formula & symmetry & functional & band gap temperature coefficient near 300 K at fixed lattice (r2SCAN phonons) [meV/K] \\
\hline
SrSi$_{7}$P$_{10}$ & P1, no. 1 & DFT-r2SCAN & -0.417 \\